{"compound": "B2S2Te", "system": "sheet, untwisted bilayer, S over a subsurface S site of the other layer", "method": "revPBE+D3(BJ)", "work function [eV]": 3.6}
{"compound": "tantalum disulphide (TaS2)", "system": "sheet, bilayer, parallel stacking, S over S", "method": "PBE+D3(BJ)", "work function [eV]": 5.1}